DFT results

| Crystal | Symmetry | System | Theory | Remark | Isotropic hyperfine coupling constant of ¹⁷⁷Hf [MHz] | Axial hyperfine constant b of hafnium-177 with A∥ = a + 2b [MHz] |
|---|---|---|---|---|---|---|
| monoclinic HfO2 | P21/c | Fe on Hf's site, charge +1, spin 5/2, about C1 symmetry, nucleus: Hf with 7 O at 2.04 to 2.25 Å, 3.13 Å from the atom with the most spin | r2SCAN on HSE06 geometries | hardly checked against measurements for such a metal; the isotropic part lacks core polarization | 3.09 | 0.40 |